Simulation summary

[PBEsol (partly with r2SCAN force constants) + T-matrix and Boltzmann transport] zinc-blende GaAs (F-43m), interstitial C, neutral, 2 unpaired electrons (remark: the same calculation in r2SCAN missed its lab check; leaves out scattering by the defect's spin or reorientation; from a small supercell, whose images affect the defect strongly): defect concentration n_d that lowers κ_L by 10% at 300 K = 8.3e+18 cm^-3, defect concentration n_d that lowers κ_L by 50% at 300 K = 1.7e+20 cm^-3
[r2SCAN + T-matrix and Boltzmann transport] bixbyite In2O3 (Ia-3, no. 206), In-site B, In site with C2 point symmetry, q = +3, N_unpaired = 1, off-site B, no scattering by free carriers (remark: this method missed its lab check on dopants that give free carriers; the defect's scattering is probably a little low; leaves out scattering by the defect's spin or reorientation): defect concentration n_d that lowers κ_L by 10% at 300 K = 2.2e+19 cm^-3, defect concentration n_d that lowers κ_L by 50% at 300 K = 3.9e+20 cm^-3
[r2SCAN + T-matrix and Boltzmann transport] ZnTe (F-43m, no. 216), Te-site F, q = +1, F relaxed off-site, no electron–phonon scattering (remark: this method missed its lab check on dopants that give free carriers; the defect's scattering is probably a little low): defect concentration n_d that lowers κ_L by 10% at 300 K = 3.8e+18 cm^-3, defect concentration n_d that lowers κ_L by 50% at 300 K = 5.1e+19 cm^-3
[r2SCAN + T-matrix and Boltzmann transport] hexagonal InN, O interstitial, q = +1, S = 1/2, no electron-phonon scattering, orientational average (remark: this method missed its lab check on dopants that give free carriers; the defect's scattering is probably a little low; leaves out scattering by the defect's spin or reorientation; rough, as an atom is too loosely held to be harmonic): defect concentration n_d that lowers κ_L by 10% at 300 K = 6.2e+18 cm^-3, defect concentration n_d that lowers κ_L by 50% at 300 K = 8.5e+19 cm^-3